Computed values

LaCrF6 (space group Fm-3m), neutral Cu interstitial, 32-atom cell by PBEsol (remark: doubtful) -> max. atomic spin moment ms 2.479 μ_B
(101)-oriented tetragonal Sr3Co2O4Cl2 surface (space group No. 139), 3.8 Å film by HSE12s -> max. atomic spin moment ms 2.610 μ_B
monoclinic TlCuBiCl6 (space group No. 5) by PBEsol -> max. atomic spin moment ms 0.492 μ_B
rhombohedral LiSc2NbO6 (space group No. 146), Ti-for-Nb substitution, 1 in 4 by PBEsol+U (remark: doubtful: differences from other cells or methods may come from unequal k-meshes, smearings or other settings) -> max. atomic spin moment ms 0.239 μ_B